Computed values

(11-20)-oriented BaPdAs surface [P-6m2], 8.6 Å thick film; PET-MAD-S 1.6 (machine-learned potential); surface energy: 0.8 J/m²
Pd3AgTe [P21/m], (010) surface, 9.4 Å film; HISS (remark: doubtful: it includes the strain energy of another functional's geometry); surface energy: 0.7 J/m²
(11-20)-oriented CaZrP₂ surface [R3m], 7.6 Å thick film; PET-OMAD-S (machine-learned potential); surface energy: 1.1 J/m²
(11-20)-oriented SrGa₅ surface [P6/mmm], 11.4 Å thick film; r2SCAN; surface energy: 0.7 J/m²